Q: What does RPBE + defect scattering theory give for a single additional Si atom in CoSi2 (Fm-3m, cubic) (in a Co site, the original Co pushed off it) (remark: not checked against measurements; less reliable, as a host atom has left its site)?
A: The Δρ0/c in the dilute limit is 15.2 μΩ cm per at.%.